First-principles data

| compound | space group | system | functional | remark | volume [Å³ per atom] |
|---|---|---|---|---|---|
| AlFe2Mn4Pb | I4/mmm | - | SevenNet-0 (machine-learned potential) | - | 13.5 |
| AlBiFeLaO6 | R3 | - | HSE06 hybrid DFT | not the ground state | 11.5 |
| AlGaS2Se | Cm | uniaxially strained by -2.4% along [010] | r2SCAN meta-GGA | - | 22.7 |
| CuRhSi2Y | I-4m2 | - | DFT (PBEsol) | - | 15.7 |